Simulation summary

* Si dangling bond (backed by two C and one N) with added NH2 near the interface of nitrided SiO2 on 4H-SiC(11-20), 0.7 Å into the 4H-SiC from interface 1: r²SCAN (remark: one site in one model; its depth differs with its charge; this method missed its lab check) r(N-H) at charge 0 1.006 Å, harmonic ν(N-H) at charge state 0 3629 cm⁻¹, N-H stretch wavenumber with anharmonic correction, charge 0 3487 cm⁻¹, harmonic N-D bond-stretching wavenumber, charge state q = 0 2651 cm⁻¹, anharmonic N-D stretch wavenumber at charge state 0 2575 cm⁻¹
* a Si dangling bond (backed by two Si and one O) with added NH2 near the interface of Al2O3 on Si(001), 0.6 Å into the Si from interface 2, the lower (001) face of Si against Al2O3: r²SCAN (remark: one site in one model; the passivant also bonds to other atoms; this method missed its lab check) r(N-H) at charge 0 1.024 Å, harmonic ν(N-H) at charge state 0 3396 cm⁻¹, N-H stretch wavenumber with anharmonic correction, charge 0 3247 cm⁻¹, harmonic N-D bond-stretching wavenumber, charge state q = 0 2482 cm⁻¹, anharmonic N-D stretch wavenumber at charge state 0 2402 cm⁻¹